DFT results

Calculations on Ca4MgTeS4 [Immm] with HSE06 (remark: doubtful: it includes the strain energy of another functional's geometry) yield a formation energy referenced to the Immm phases of Ca4MgS5 and Ca4MgTe5 of 46.55 meV/atom.